r2SCAN predicts that Hf₈CoPd₉Sn₈ in No. 216 (remark: the magnetic order is undecided) has a maximum local moment m_max of 1.77 Bohr magnetons, a volume magnetization μ0M of 0.00 T, a magnitude of the spin polarization at the Fermi level of 0.00 % and an E(lowest non-FM order) − E(FM) of -3 meV per magnetic atom.
r2SCAN predicts that Co3Ni3C in P-31m (remark: the magnetic order is undecided) has a maximum local moment m_max of 1.98 Bohr magnetons, a volume magnetization μ0M of 0.00 T, a magnitude of the spin polarization at the Fermi level of 0.00 % and an E(lowest non-FM order) − E(FM) of -1 meV per magnetic atom.
r2SCAN predicts that Zr₃MnRuAlO in No. 216 has a maximum local moment m_max of 3.36 Bohr magnetons, a volume magnetization μ0M of 0.00 T, a magnitude of the spin polarization at the Fermi level of 0.00 % and an E(lowest non-FM order) − E(FM) of -51 meV per magnetic atom.
r2SCAN+U gives Cu5FeRh6O13 in Pmn21 a maximum local moment m_max of 3.66 Bohr magnetons, a volume magnetization μ0M of 0.00 T and an E(lowest non-FM order) − E(FM) of -205 meV per magnetic atom.
r2SCAN+U predicts that Mg₅Mo₂O₈ in No. 139 has a maximum local moment m_max of 1.69 Bohr magnetons, a volume magnetization μ0M of 0.00 T and an E(lowest non-FM order) − E(FM) of -200 meV per magnetic atom.
r2SCAN+U gives Y₂AgNiO₅ in No. 143 (remark: the magnetic order is undecided) a maximum local moment m_max of 1.60 Bohr magnetons, a volume magnetization μ0M of 0.10 T, a magnitude of the spin polarization at the Fermi level of 99 % and an E(lowest non-FM order) − E(FM) of 0.0 meV per magnetic atom.
r2SCAN predicts that WMn₂AlC in No. 123 has a maximum local moment m_max of 2.86 Bohr magnetons, a volume magnetization μ0M of 0.00 T, a magnitude of the spin polarization at the Fermi level of 0.00 % and an E(lowest non-FM order) − E(FM) of -75.3 meV per magnetic atom.
r2SCAN gives InTiO in No. 129 a maximum local moment m_max of 0.52 Bohr magnetons, a volume magnetization μ0M of 0.00 T, a magnitude of the spin polarization at the Fermi level of 0.00 % and an E(lowest non-FM order) − E(FM) of -12 meV per magnetic atom.
r2SCAN gives TiTaCr in No. 129 a maximum local moment m_max of 2.00 Bohr magnetons, a volume magnetization μ0M of 0.00 T, a magnitude of the spin polarization at the Fermi level of 0.00 % and an E(lowest non-FM order) − E(FM) of -117 meV per magnetic atom.
r2SCAN+U gives Co₃MnF₁₂ in No. 2 a maximum local moment m_max of 3.11 Bohr magnetons, a volume magnetization μ0M of 0.37 T and an E(lowest non-FM order) − E(FM) of -56 meV per magnetic atom.
r2SCAN gives VMn₃C in No. 123 a maximum local moment m_max of 3.79 Bohr magnetons, a volume magnetization μ0M of 0.00 T, a magnitude of the spin polarization at the Fermi level of 0.00 % and an E(lowest non-FM order) − E(FM) of -119 meV per magnetic atom.
r2SCAN predicts that KLaTaMoO₆ in No. 1 has a maximum local moment m_max of 1.47 Bohr magnetons, a volume magnetization μ0M of 0.00 T and an E(lowest non-FM order) − E(FM) of -84 meV per magnetic atom.